Simulation summary

crystal  case  functional  remark  result
amorphous indium-gallium oxide (1:5 In:Ga)  Ga atom (bonded to 4 O; 3.65 Å from the defect) at interstitial H (charge +1; as a hydroxyl; nearest metals Ga at 2.4 Å, Ga at 2.5 Å, Ga at 2.6 Å, Ga at 3.0 Å and Ga at 3.4 Å)  LAK on r²SCAN geometries  such values missed their lab check; a learned potential made the glass; the sign means little, as η is near 1  quadrupole interaction constant C_Q of the ⁷¹Ga nucleus -10.6 MHz
amorphous gallium-zinc oxide (5:1 Ga:Zn)  Ga atom (bonded to 4 O; to 5 O without the defect; 3.02 Å from the defect) at interstitial H (charge -1; as H on metal; nearest metals Ga at 1.6 Å, Ga at 1.6 Å, Ga at 2.9 Å, Ga at 3.0 Å and Ga at 3.3 Å)  HSE06 on r²SCAN geometries  such values missed their lab check; a learned potential made the glass; usually not the lowest form at this charge  quadrupole interaction constant C_Q of the ⁷¹Ga nucleus -14.8 MHz
non-crystalline In–Ga–Zn oxide with [In]:[Ga]:[Zn] = 1:4:1  Ga atom (bonded to 4 O; 3.76 Å from the defect) at interstitial H (charge +1; as a hydroxyl; nearest metals Ga at 2.3 Å, Ga at 2.4 Å, Zn at 2.5 Å, Zn at 2.6 Å and Ga at 3.1 Å)  LAK on r²SCAN geometries  such values missed their lab check; a learned potential made the glass  quadrupole interaction constant C_Q of the ⁷¹Ga nucleus 9.9 MHz
amorphous gallium-zinc oxide (1:1 Ga:Zn)  Ga atom (bonded to 4 O; 2.71 Å from the defect) at interstitial H (charge -1; as H on metal; nearest metals Ga at 1.6 Å, Zn at 1.7 Å, Zn at 2.7 Å, Ga at 2.7 Å and Ga at 3.2 Å)  DFT-r2SCAN  such values missed their lab check; a learned potential made the glass; usually not the lowest form at this charge; includes a lasting rearrangement of the glass  quadrupole interaction constant C_Q of the ⁷¹Ga nucleus -16.5 MHz; quadrupolar asymmetry 0.43